compound, symmetry, case, theory, remark, result
CaRu2O6, "P-31m, #162", "neutral O vacancy defect (VO), 27-atom simulation cell", r2SCAN+D3(BJ)-ATM, -, total magnetization of the cell 6 μ_B; maximum local spin moment 1.654 μ_B
Ag2Bi2O2SSe, "P4mm, #99", "P-for-Se substitution (PSe), 1/4 substitution", r2SCAN+D3(BJ), -, total magnetization of the cell 1 μ_B; maximum local spin moment 0.325 μ_B
Ba3NiO4, R-3c, "Al substituting for Ni, 1 in 4", AK13, -, total magnetization of the cell 4.995 μ_B; maximum local spin moment 1.314 μ_B
orthorhombic magnesium silicon nitride, "Pna21, #33", "Re-for-Mg substitution (ReMg), 12.5% Re doping", GGA-PBEsol, -, total magnetization of the cell 1 μ_B
Ruddlesden–Popper Sr3Ti2O7, -, "Ag-for-Ti substitution (AgTi), 10% Ag doping", GGA-PBEsol, doubtful, total magnetization of the cell 1 μ_B
In3GaP4, "R3m, #160", "neutral P vacancy defect (VP) (site 3 of 8), 48-atom simulation cell", r²SCAN, doubtful, total magnetization of the cell 1 μ_B
SnZrCl6, R-3, "neutral Zr vacancy, 32-atom cell", LDA, doubtful, total magnetization of the cell 0.432 μ_B; maximum local spin moment 0.099 μ_B
Sc4C3, "I-43d, #220", "As-for-C substitution (AsC), 1/12 substitution", LDA, doubtful, total magnetization of the cell 0.000 μ_B; maximum local spin moment 0.000 μ_B